Compound; Space group; Functional; Density of electronic states g(E) within roughly 0.2 eV on either side of the Fermi level [states/eV per atom]
CuSbTe; Pmn21; N12; 0.373
CaMgAu2Ga; I-4m2; HSEsol; 0.432